Simulation summary

single-layer WS₂ nanosheet, one impact of a neutral 15 eV Ar atom, perpendicular impact 0.1 Å from the topmost atom (S), trajectory 0.10 Å from S at the top and 1.73 Å from W at −1.6 Å relative to the top, substrate T = 0 K, at the time of greatest force on the projectile by r²SCAN+rVV10 on r²SCAN geometries (remark: not checked against measurements; one trajectory, not a mean) -> E_pot − E_pot(slab at rest, projectile at ∞) 7.61 eV
gas-phase dissociative ionization e⁻ + MnCp(CO)2(N2) → MnCp(CO)(N2)⁺ + CO + 2 e⁻ by PBE0-D3(BJ)//ωB97X-D3(BJ) (remark: a ground state's spin is unsure) -> 0 K thermochemical threshold energy 8.02 eV
arsenic dangling bond (backed by two gallium atoms and one indium atom) with added chlorine near the interface of In₀.₅Ga₀.₅As(110) with Al₂O₃, 0.6 Å into In₀.₅Ga₀.₅As from interface 1 (top (110) face of In₀.₅Ga₀.₅As, in contact with Al₂O₃) by HISS (remark: one site in one model; a lower structure may be missing; the passivant doesn't stay bonded at the defect; the defect moves or rebonds away from this site; its depth differs with its charge; the same calculation in HSE06 missed its lab check) -> thermodynamic charge-state transition energy (0/-1) from the valence band top of In₀.₅Ga₀.₅As 0.21 eV, thermodynamic charge-state transition energy (-1/-2) from the valence band top of In₀.₅Ga₀.₅As 0.48 eV
bare rutile TiO2(110), ligand transfer O* + Hacnac → O-H* + acnac* (acnac = 4-iminopent-2-en-2-olate), which hands acnac to a top Ti atom (originally bonded to 5 O), 1.15 nm² cell by RPBE//r²SCAN+rVV10 (remark: not checked against measurements; sensitive to the slab's thickness) -> energy of adsorption before the reaction step (negative if bound) -0.11 eV, reaction energy from the separated reactants to the product 0.31 eV
gas-phase dissociative electron attachment e⁻ + GeMe3Et → GeMe3 + C2H5⁻ by CCSD(T)//ωB97X-D3(BJ) (remark: not checked against measurements) -> 0 K thermochemical threshold energy 3.57 eV
the reaction Co(acac)3* → Co(acac)2* + acac* on Si-terminated CoSi2(111) precovered with 16.1 Si per nm², 1.49 nm² cell, acac: acetylacetonate by RPBE//rev-vdW-DF2 (remark: the barrier may be far too high, as the path may not begin at the reactant's lowest pose; DFT didn't follow the whole path) -> apparent activation barrier, referenced to the gas-phase reactant 1.93 eV
ordered Hf₀.₅Zr₀.₅O₂ [Pc], La_{Hf}-La_{Zr}, polar orthorhombic phase, alternating Hf/Zr (001) layers, charge state -1, S = 1/2, approximately C1 symmetry by DD-PBE0 on HSE06 geometries (remark: this charge is never the stable one; the defect's images may have set the spin's place) -> combined contribution of all hafnium atoms to the net spin magnetisation -0.02 electrons, combined contribution of all lanthanum atoms to the net spin magnetisation 0.01 electrons, combined contribution of all oxygen atoms to the net spin magnetisation 1.03 electrons, combined contribution of all zirconium atoms to the net spin magnetisation -0.01 electrons
bare hexagonal La2O3(0001), O atom (bonded to H and C, and to La of the surface; donating an H bond to O) of intact adsorbed acetylacetone (enol), coverage 0.83 per nm² by r²SCAN ΔSCF on r²SCAN+rVV10 geometries (remark: its lab check passed, but had no case like this; at best metastable, as a reacted form is lower; a little less sure, as it converged slowly) -> O 1s BE (vs. E_vac of the adsorbate-free surface, one-point calibration to experiment) 536.68 eV
non-crystalline In–Ga–Zn oxide with [In]:[Ga]:[Zn] = 1:2:1, O atom (bonded to 3 Ga; 2.74 Å from the defect) at an O vacancy with one H 3.9 Å away (charge -1; as H on metal; the missing O was bonded to 2 Ga and 1 Zn; the metals nearest to the vacant site are Ga at 1.3 Å, Ga at 2.1 Å, In at 2.1 Å, Ga at 3.3 Å and Ga at 3.4 Å) by r2SCAN (remark: not checked against measurements; a learned potential made the glass; metals trap two of the electrons, and in HSE06 such forms are almost never as stable as charge +1; without the cell's charged background, about 0.2 eV higher per unit of positive charge; with the core hole its sign may differ) -> initial-state ΔBE(O 1s) vs. the O mean in the defect-free film -0.07 eV, O 1s binding energy shift in the initial-state approximation, relative to the same atom without the defect -0.31 eV
rutile tin dioxide, In_{Sn}, charge +1, spin 1, about C2v symmetry, nucleus: In with 6 O at 2.06 to 2.31 Å, part of the defect, 2.3 Å from the atom with the most spin by HSE06 (remark: the isotropic part lacks core polarization) -> ¹¹⁵In isotropic hyperfine constant -44.6 MHz, axial hyperfine parameter b for indium-115 (with A∥ = a + 2b) -1.10 MHz
non-crystalline In–Ga–Zn oxide with [In]:[Ga]:[Zn] = 1:4:1, Ga atom (bonded to 4 O at 1.83 to 1.88 Å), quenched, defect-free, sample ID 8 by HSE06 on r²SCAN geometries (remark: such values missed their lab check; a learned potential made the glass) -> C_Q(⁷¹Ga) -17.4 MHz
O vacancy near the interface between amorphous Al₂O₃ and monolayer WSe₂, Al₂O₃ on top, 5.8 Å into the amorphous Al2O3 from interface 1, total charge +1, reaction: H in the O vacancy → the vacancy + H on a nearby anion by HSE06+D3(BJ) + transition-state theory with a kT/h prefactor (remark: one path at one site in one model; not checked against measurements) -> order of magnitude, log10(k/s⁻¹), of the forward rate with zero-point vibrational energy correction at 125 °C -21.5, order of magnitude, log10(k/s⁻¹), of the forward rate with zero-point vibrational energy correction at 400 °C -7.2
bixbyite scandium oxide, Ta_{Sc}, Wyckoff position 24d, coordinated by 6 O at an average distance of 2.12 Å by HSE06 -> d_min(Ta–O), q = -1 1.97 angstrom, displacement of Ta from the lattice site in charge state -1 0.41 angstrom, d_min(Ta–O), q = -2 2.04 angstrom, displacement of Ta from the lattice site in charge state -2 0.48 angstrom
aluminum nitride, Hf_{Al}-v_{Al}, +1 charge state, S = 3/2, symmetry close to Cs by PBEsol on HSE06 geometries (remark: the ground state is unsure) -> combined contribution of all aluminum atoms to the net spin magnetisation 0.07 electrons, combined contribution of all hafnium atoms to the net spin magnetisation 0.00 electrons, combined contribution of all nitrogen atoms to the net spin magnetisation 2.93 electrons
otherwise bare InN(101̄0), reaction Ga(CH3)3(g) + NH2* → NH(Ga(CH3)2)* + CH4(g) (exchange with a surface group; the two bonds swap partners) at a surface In atom, neighbouring N site occupied by H, cell area 1.61 nm² by HSE06-D3(BJ)//r²SCAN+rVV10 (remark: not checked against measurements; the surface rearranged as it relaxed) -> energy of adsorption before reaction, with negative values for bound states -2.11 eV, E_rxn (separated products vs. separated reactants) -1.25 eV, reaction energy from separated reactants to adsorbed products, before desorption -1.37 eV, energy required to desorb the gaseous product 0.12 eV
hafnium silicate [I4₁/amd], Ti_{Hf}-v_{Hf}, charge -1, spin 1/2, about C1 symmetry, nucleus: O with 1 Si at 1.58 Å and 1 Hf at 2.00 Å, 2.9 Å from the atom with the most spin by r²SCAN on HSE06 geometries (remark: this charge is never the stable one; in a test radical the isotropic part was over 25% off the all-electron value) -> ¹⁷O hyperfine coupling (Axx + Ayy + Azz)/3 -7.88 MHz, ¹⁷O dipolar hyperfine coupling T (A∥ = a_iso + 2T) -8.88 MHz
clean rutile GeO₂(110), ordered monolayer of the sulfonic acid C12H26O3S (R-SO3H → RSO3* + H*, R = dodecyl, H* on a surface anion) by optB88-vdW on rev-vdW-DF2 geometries (remark: this kind of calculation missed its lab check; sensitive to the slab's thickness; at one density or more, not every molecule is bonded to the surface) -> grafting density giving the lowest per-molecule energy (of 2.8, 3.74 and 4.2) 2.80 molecules/nm²
WC [P-6m2], Ca migration by the vacancy mechanism, on W's site, paired with a vacancy of W, rich limits set by the pure elements or spontaneous vacancies, ignoring other compounds by PBEsol on r²SCAN geometries (remark: the same calculation in r2SCAN missed its lab check; may not be converged with the cell's size; diffusion in real samples may be far faster) -> W-rich activation energy for diffusion via equilibrium vacancies 9.76 eV, C-rich activation energy for diffusion via equilibrium vacancies 9.27 eV
amorphous InGaZnO₄ generated with a cooling rate of 270 K/ps, H atom (neighbours Zn at 1.63 Å (which has 3 O), Zn at 1.68 Å (4 O); nearest O at 2.56 and 2.79 Å) at an O vacancy holding one H (charge 0; as H on metal; the missing O was bonded to 2 In and 2 Zn; nearest metals Zn at 1.7 Å, Zn at 1.8 Å, Ga at 2.7 Å, In at 2.7 Å and Ga at 3.3 Å) by HSE06 on r²SCAN geometries (remark: a learned potential made the glass; it may ionize in a larger cell; this form is never the stable one in HSE06) -> s contribution to the local spin moment in the PAW sphere 0.002 electrons
amorphous HfO₂ with 6.7 OH groups/nm², Si atom (bonded to 2 H and 2 N) of intact adsorbed SiH2(NMe2)2, adsorbed at a surface density of 0.84 × 10¹⁴ per cm² by r²SCAN+rVV10 (remark: one small patch, and a learned potential made the glass) -> shortest Si–H bond 1.48 angstrom, maximum bond distance r_max(Si–H) 1.49 angstrom, shortest Si–N bond 1.69 angstrom, maximum bond distance r_max(Si–N) 1.80 angstrom, height above the topmost non-hydrogen atom of the adsorbate-free surface 0.4 angstrom
CH3CH(CH3)OH adsorbed on Ru(0001) precovered with 1.9 chd per nm², 1.59 nm² cell, chd: 1,3-cyclohexadiene by rev-vdW-DF2 (remark: this method missed its lab check on clean surfaces; the clean surface's cell may differ in width) -> adsorption energy relative to that on the clean surface (positive = destabilized) 0.15 eV
low-cristobalite SiO₂(101) (single-silanol coverage: 4.9 nm⁻²), band of the O-H stretch of OH bonded to Hf (one mode per cell) at the reacting site after the step O-Hf(OMe)3* + H2O → O-Hf(OH)(OMe)2* + MeOH (earlier: Hf(OMe)4 monomer binds at O-H and loses OMe as MeOH), cell area 1.6 nm² by PBEsol (remark: such values missed their lab check in r2SCAN+rVV10; the product may have lower forms) -> harmonic frequency 3716 1/cm
initially clean Co(0001) after adsorption of 28.5 H atoms per nm², removal of one surface atom as Co(g), 0.63 nm² surface cell by RPBE//r²SCAN+rVV10 (remark: not checked against measurements; a lower structure may exist; an upper bound; its electronic state is in doubt) -> ΔE_removal at the most favorable site found, with any ligands drawn from the surface 4.75 eV
reaction Cu(CH3C(O)CHC(CH2)O)(acac)* → Cu(acac)* + CH3C(O)CHC(CH2)O* on Al/Cu-terminated η2-CuAl(001) (axes b < c < a), acac: acetylacetonate by r²SCAN+rVV10//rev-vdW-DF2 (remark: this method puts whole depositions too far uphill) -> reaction energy relative to isolated adsorbed species, without coadsorbate interactions -0.62 eV
β-Si3N4(0001) with 6.0 NH2 and 6.0 NH per nm², band of the bend of CH bonded to two C and Ru (mixed with the C-C stretch of CH bonded to two C and Ru; the highest in wavenumber of 7 such; 2 modes per cell) at the reacting site after the step Ru(chd)(CO)3 → Ru(chd)(CO)2* + CO (chd = 1,3-cyclohexadiene), 1.5 nm² cell by r²SCAN+rVV10 (remark: such values missed their lab check in r2SCAN+rVV10; the product may have lower forms) -> lower end of the band's harmonic frequency range 1419 1/cm, highest harmonic frequency in the band 1452 1/cm
wurtzite AlN(0001) thin film sandwiched between NiAl(110) electrodes under short-circuit conditions, 8 cation planes thick, CsCl-type NiAl strained to fit the film, abrupt single-domain model, polarized from bottom to top, with one N moved from the film's outermost layer into the electrode at the bottom interface, one per 42 Å², neutral cell by PBEsol on r²SCAN+rVV10 geometries (remark: not checked against measurements; the electrode is strained by up to 6.0%; an electrode reconstructed) -> energy to transfer that N atom into the electrode 3.50 eV
non-crystalline In–Ga–Zn oxide with [In]:[Ga]:[Zn] = 4:1:1, In atom (bonded to 4 O and 1 H; to 6 O without the defect; 2.22 Å from the defect) at an O vacancy holding two H (charge 0; as two H on metals; the missing O was bonded to 4 In; nearest metals In at 2.1 Å, In at 2.2 Å, In at 2.3 Å, In at 2.4 Å and Ga at 3.2 Å) by r2SCAN (remark: not checked against measurements; a learned potential made the glass; with the core hole its sign may differ) -> initial-state ΔBE(In 1s) vs. the In mean in the defect-free film 0.01 eV, In 1s binding energy shift in the initial-state approximation, relative to the same atom without the defect 0.24 eV
CoF2(110), reaction Co* + 2 F* + SiCl4(g) → Co vacancy + CoFCl(g) + SiFCl3(g) at a top Co atom (originally bonded to 5 F), 1.25 nm² cell by r²SCAN+rVV10 (remark: this method missed its lab check on which materials etch) -> total reaction energy per atom removed 3.42 eV
gallium nitride, S_{N}-Hᵢ, total magnetic moment 1 μB for q = +1 and 0 μB for q = 0, metastable configuration at q = +1 by HISS (remark: one charge is never the lowest (negative U); the pair isn't bound at some charges; such values missed their lab check) -> Eem^vert (e⁻ capture, initial q = +1) 1.19 eV, vertical photoionization energy for electron emission from charge state 0 3.37 eV, classical (Franck-Condon) emission energy for radiative hole capture at charge 0 0.69 eV, vertical optical ionization energy, hole to the valence band, initial charge state +1 2.87 eV
polar orthorhombic (Pca21) Hf0.5Zr0.5O2 with Sr on 6.25% of the cation sites and compensating vacancies on 3.12% of the O sites, (111) film at -2% biaxial strain, one quasi-random Hf15Zr15Sr2O62 cell, uniform polarization reversal with the polar and spacer layers swapping roles by r²SCAN+rVV10 -> volume per cation site (TS) 33.55 Å³, calculated bandgap (at the transition state) 4.06 eV
bare m-ZrO₂(1̄11) surface, surface Zr atom (bonded to 6 O, and to F of the adsorbate; 1.3 Å below the adsorbate-free surface's top heavy atom) beside reacted SiMe3F (split into C3H9Si (on O) and F (on Zr)), adsorbed at a surface density of 0.75 × 10¹⁴ per cm² by r²SCAN ΔSCF on r²SCAN+rVV10 geometries (remark: its lab check passed, but had no case like this; other products may be lower; less sure for a transition metal in a compound) -> ΔBE(Zr 3d5/2) vs. the substrate peak 0.12 eV, Zr 3d5/2 initial-state shift vs. the substrate line -0.03 eV, core-hole screening contribution to the Zr 3d5/2 BE shift relative to the substrate signal 0.15 eV
iridium monosilicide [Pnma], vacancy-mediated La diffusion, Si sublattice, paired with V_Si, lattice parameters b < a < c by RPBE on r²SCAN geometries (remark: not checked against measurements; an upper bound; activation energies built on it missed their lab check) -> activation energy for migration in the [010] direction 2.12 eV, upper bound on the migration barrier within the (001) plane 2.87 eV, Em (3D), upper bound 2.99 eV